DFT (PBE) predicts that monoclinic Al2Cd2InScO8 (Pm, #6) (at a pressure of 3 GPa) (remark: doubtful) has a hole mass (harmonic mean over directions) of 4.097 m_e. DFT (PBEsol) gives monoclinic CrMo3N4 (C2/m, #12) a volume of 9 Å³ per atom. DFT (r2SCAN) gives rhombohedral PbSnCe2O6 (R3, #146) (remark: doubtful: this method may have relaxed the cell to another structure than the given one) a formation energy of -2.6 eV per atom. DFT (PBEsol) predicts that In4SnSiO10 (Amm2) has an electron effective mass of 0.22 electron masses. DFT (PBEsol) gives a sheet of MoSe2 (+0.5% biaxial strain in its plane) a lowest optical phonon at the zone centre (negative if imaginary) of 167.3 cm⁻¹. DFT (r2SCAN) gives In4GaSb5 (Imm2) a formation energy of -0.2 eV per atom. DFT (r2SCAN) predicts that orthorhombic ordered Ta5Ge1.5Si1.5 (Fmm2, #42) (-1% uniaxial strain parallel to [100]) has a lattice constant a of 9.210 Å, a lattice constant b of 12.02 Å, a lattice constant c of 9.323 Å, a density of 13.59 g/cm³, a mean distance to the nearest neighbour of 2.591 Å and a shortest distance from Ta to its first shell of neighbours of 2.534 Å. DFT (r2SCAN) gives monoclinic ZnMgSiO4 (C2/m, #12) (-2% uniaxial strain parallel to [010]) a volume of 10 Å³ per atom. DFT (r2SCAN) predicts that orthorhombic AgMo (Cmmm, #65) has a density of states within about 0.2 eV of the Fermi level of 0.695 states/eV per atom. MACE-MPA-0 (machine-learned potential) gives tetragonal Cu3V13 (P4/mmm, #123) a bulk modulus of 160 GPa. DFT (r2SCAN) predicts that tetragonal Rh2ThSi2 (I4/mmm, #139) (-1.2% (100) biaxial strain) has a calculated band gap of 0.0 eV. PET-OMat-S (machine-learned potential) gives HfNiGeSi (Pm) (-1.2% biaxial strain in the (001) plane) an energy relative to the unstrained cell of 2.363 meV/atom and a mean in-plane stress, positive in tension of -2.023 GPa. EAM (force field) predicts that orthorhombic ordered W0.5Mo0.5 (Amm2, #38) (-1.5% uniaxial strain parallel to [010]) has an energy relative to the unstrained cell of 4.329 meV/atom and a uniaxial stress, positive in tension of -5.822 GPa. rev-vdW-DF2 gives Si (Pm-3m) (started as Pm-3m) a lattice constant a of 2.541 Å, a density of 2.842 g/cm³, a mean distance to the nearest neighbour of 2.541 Å and a shortest distance from Si to another atom of 2.541 Å. As measured, Si (diamond type, Fd-3m) has a density of 2.33 g/cm³. r2SCAN+rVV10 predicts that InFeNAs (P3m1) has a volume of 16 Å³ per atom. revTPSS predicts that 2H-carborundum (P6_3mc, #186) has a calculated smallest direct gap of 3.891 eV. In the lab, SiC (cubic, F-43m) shows a smallest direct gap of 6.0 eV (300 K). DFT (LDA) gives a nanosheet of indium(II) sulfide (strained -0.5% along both in-plane axes) an electron affinity of 4.0 eV. rev-vdW-DF2 gives orthorhombic ZnPbSSe (Amm2, #38) (in the PbSnSSe lattice) (remark: doubtful: the gap is so narrow that the bands may be crossed or inverted) a calculated smallest direct gap of 1.002 eV. HSE06@PBE predicts that a nanosheet of ordered W0.5Mo0.5S2 has a calculated smallest direct gap of 2.281 eV. MACE-MPA-0+D3(BJ) (machine-learned potential) gives trigonal GaYO3 (P3m1, #156) a shear modulus (Hill average) of 34.37 GPa, a Young's modulus (Hill average) of 92.17 GPa, an elastic constant C11 of 230.4 GPa, an elastic constant C12 of 126.5 GPa, an elastic constant C13 of 62.20 GPa and an elastic constant C33 of 79.63 GPa. vdW-DF2 predicts that orthorhombic ZrCoH3 (Cmcm, #63) (magnetic moments reversed on every other (001) plane) has a magnetic moment of 0.0 μB per atom. SevenNet-0+D3(BJ) (machine-learned potential) predicts that 1T-hafnium(IV) selenide (under biaxial strain of +1.5% in the (0001) plane, other dimensions fixed) (remark: without LO-TO splitting) has a highest zone-center phonon of 199 cm⁻¹. LAK predicts that Au4NCl (I-4m2) (at 16 GPa) has a calculated band gap of 0.0 eV. rev-vdW-DF2 predicts that PtOS (P3m1) has a formation energy of -0.5 eV per atom.